Within WC, AuCuIn4(101) surface (space group P4/mmm) (7.4 Å film) (remark: doubtful: it includes the strain energy of another functional's geometry) is found to have a γ_surf of 0.8 J/m².
A V_Hf⁰ center in HfGaS (space group P4/nmm) (24-atom cell) was studied in LDA+SOC, where its electronic density of states near the Fermi level (within about 0.4 eV) equals 0.483 states/eV per atom.
Within hybrid DFT (HSE06), BaScAuS3(010) surface (space group P2_1/m) (3.9 Å film) is found to have a γ_surf of 0.3 J/m².
A Sc_Hf center in Heusler HfNi2Sn (1 in 8) was studied in MS0 (remark: doubtful: it includes the strain energy of another functional's geometry), where its substitution energy E_sub equals -0.3 eV.
Ag4Cu(100) surface (space group I4/m) (9.5 Å film) was studied in r2SCAN+SOC (remark: doubtful), where its electronic density of states near the Fermi level (within about 0.2 eV) equals 0.259 states/eV per atom.
InSbTe2(10-10) surface (space group R-3m) (6.4 Å film) was studied in hybrid DFT (HSE06), where its ionisation energy equals 4.9 eV.
A Se_i⁰ center in Rb2SeF4Br2 (space group I4/mmm) (36-atom cell, from the pure elements) was studied in SevenNet-l3i5 (machine-learned potential), where its formation energy equals 0.8 eV.
Within DFT (PBEsol), WRh2Co(010) surface (space group Ama2) (9.2 Å film) is found to have a mean nearest-neighbour distance of 2.498 angstrom, a film thickness (nucleus to nucleus) of 7.556 angstrom and a closest atom–atom distance of 2.422 angstrom.
Within DFT (r2SCAN), the (110) surface of La2O (space group P4/mmm) (10.2 Å film) is found to have a work function of 2.5 eV.
Within MACE-MPA-0 (machine-learned potential), PdCu19 (space group P4/mmm) is found to have an elastic stiffness coefficient c44 of 79.81 GPa and a Voigt-Reuss-Hill Poisson ratio ν_VRH of 0.340.
The (110) surface of RhNiCuGa (space group F-43m) (8.2 Å film) was studied in MACE-MPA-0 (machine-learned potential), where its γ_surf equals 1.5 J/m².
Within MS-B86bl, a V_Ca⁰ center in K3CaHP2O8 (space group C2/m) (60-atom cell, from the pure elements) (remark: doubtful: it includes the strain energy of another functional's geometry) is found to have a formation energy of 9.3 eV.
Within hybrid DFT (HSE06), a C_P center in Ni2PO5 (space group Fddd) (1 in 4) (remark: doubtful: the cells may be in different spin or electronic states, so their differences needn't come from the stated change) is found to have an electronic density of states near the Fermi level (within about 0.4 eV) of 0.048 states/eV per atom, a spin polarization P close to the Fermi level of 21.05 %, a net spin magnetic moment per cell of 1 μ_B and a largest atomic spin magnetic moment of 1.732 μ_B.
A Cd_In center (site 1 of 2) in Ag2In (space group P-62m) (16.7% Cd) was studied in DFT (PBEsol) (remark: doubtful: the k-mesh, or the interpolation on it, may be too coarse), where its electronic density of states near the Fermi level (within about 0.4 eV) equals 0.220 states/eV per atom.
Within MS-PBEl, Ni5Si(001) surface (space group Pmmn) (9.8 Å film) is found to have a net magnetic moment μ of 0.3 μB per atom.
BaSrGeS4 (space group P2_1/m) was studied in M11, where its calculated band gap E_g equals 8.1 eV.